Calculated properties

Task: estimate the r2SCAN meta-GGA result for monoclinic Mo3MnAl2C2 (Cm, no. 8).
Answer: calculated band gap 0.00 eV

Q: What does r2SCAN meta-GGA give for triclinic TaSiC2 (P1, no. 1)?
A: The calculated band gap is 0.00 eV.

Task: estimate the HSE06 hybrid DFT result for Ta4MnNb5Ni2 (C2/m).
Answer: calculated band gap 0.00 eV

Task: estimate the HSE06 hybrid DFT result for trigonal SrMgAg2Zn2 (11-20) (P-3m1, no. 164) (9.0 Å thick film).
Answer: calculated band gap 0.00 eV

Q: What does HISS give for the (0 0 1) surface of cubic thallium astatide (TlAt) (Fm-3m, no. 225) (7.0 Å thick film) (remark: doubtful: the k-points may have missed a band edge, or a crossing of bands)?
A: The calculated band gap is 3.06 eV.

Task: estimate the r2SCAN meta-GGA result for tetragonal ErAu4 (1 1 0) (I4/m, no. 87) (9.4 Å thick film).
Answer: calculated band gap 0.00 eV

Q: What does vdW-DF-C09 give for As4Te3S3 (Cm)?
A: The calculated band gap is 0.63 eV.

Task: estimate the r2SCAN+rVV10 result for rhombohedral SrAg2Zn (11-20) (R3m, no. 160) (6.8 Å thick film).
Answer: calculated band gap 0.00 eV

Task: estimate the HSE06 hybrid DFT result for tetragonal CaBi (1 1 0) (P4/mmm, no. 123) (10.5 Å thick film).
Answer: calculated band gap 0.00 eV

Task: estimate the HSE06 hybrid DFT result for tetragonal CaPt2GeSi (1 0 0) (P4/nmm, no. 129) (10.6 Å thick film).
Answer: calculated band gap 0.00 eV

Task: estimate the PBEsol+DMFT result for tetragonal KNaNbOF5 (1 0 0) (P4/nmm, no. 129) (6.0 Å thick film).
Answer: calculated band gap 5.22 eV

Task: estimate the HISS result for hexagonal Sc3IrGa5 (10-10) (P-62m, no. 189) (5.7 Å thick film).
Answer: calculated band gap 0.00 eV

Task: estimate the HSE12 result for the (1 1 0) surface of monoclinic SZO (SrZrO3) (C2/c, no. 15) (11.1 Å thick film).
Answer: calculated band gap 3.93 eV

Q: What does HISS give for the (010) surface of Hg3Zn2SeTe4 (Imm2) (4.4 Å film)?
A: The calculated band gap is 2.31 eV.

Q: What does vdW-DF give for the (100) surface of LaScTiIr2 (I-4m2) (8.5 Å film)?
A: The calculated band gap is 0.00 eV.

Task: estimate the DFT (PBEsol) result for orthorhombic Ag2HgGeS2Se2 (1 1 0) (Fmm2, no. 42) (8.6 Å thick film).
Answer: calculated band gap 0.76 eV

Task: estimate the DFT (PBEsol) result for a (110) film of Ti2WRh (about 9 Å thick).
Answer: calculated band gap 0.00 eV

When TiRu (Pm-3m) is measured, the band gap is 0 eV (B2, a metal, no gap).
Q: What does HSE06 hybrid DFT give for B2 TiRu (Pm-3m)?
A: The calculated band gap is 0.00 eV.

Q: What does HSE06 hybrid DFT give for Nb2Fe (I4/mcm)?
A: The calculated band gap is 0.00 eV.

As measured, bulk SrPt2As2 (CaBe2Ge2 type, P4/nmm) has a band gap of 0 eV (a metal, no gap).
Q: What does HSE06 hybrid DFT give for monoclinic SrPt2As2 (0 1 0) (P21/c, no. 14) (6.7 Å thick film)?
A: The calculated band gap is 0.00 eV.

Q: What does r2SCAN0 give for monoclinic Zn5In2Te4Se4 (C2, no. 5)?
A: The calculated band gap is 2.27 eV.

Q: What does HISS give for orthorhombic Ag5Al (0 1 0) (Cmmm, no. 65) (6.0 Å thick film)?
A: The calculated band gap is 0.00 eV.

Q: What does r2SCAN+SOC give for tetragonal YScAuAg (1 1 0) (P4mm, no. 99) (4.9 Å thick film)?
A: The calculated band gap is 0.00 eV.

Task: estimate the DFT (PBEsol) result for KNaPdS2 (Cmc21).
Answer: calculated band gap 1.10 eV